Computed values

gaseous HfF4(PMe3), name: tetrafluoro(trimethylphosphine)hafnium / ωB97M-V//ωB97X-D3(BJ) / rms radius of the orbital vacated by ionization without geometry relaxation: 1.9 Å
gaseous PtBr(CO)2, name: bromodicarbonylplatinum / ωB97M-V//ωB97X-D3(BJ) / rms radius of the orbital vacated by ionization without geometry relaxation: 1.9 Å
gaseous SiMe2(OMe), name: methoxodimethylsilicon / ωB97M-V//ωB97X-D3(BJ) / rms radius of the orbital vacated by ionization without geometry relaxation: 1.7 Å
gaseous GeH3(CF3), name: (trifluoromethyl)germane / ωB97M-V//ωB97X-D3(BJ) / rms radius of the orbital vacated by ionization without geometry relaxation: 1.7 Å